Computed values

According to r2SCAN+rVV10, TlDyTe2 (R-3m) (at 300 K) has a wavenumber below which vibrational modes carry 50% of the heat current of 29 cm⁻¹ and a wavenumber below which vibrational modes carry 90% of the heat current of 102 cm⁻¹. At the r²SCAN level, GaBeCuSe3 (Cm, no. 8) (absolute temperature 600 K) shows a wavenumber below which vibrational modes carry 50% of the heat current of 39 cm⁻¹ and a wavenumber below which vibrational modes carry 90% of the heat current of 93 cm⁻¹.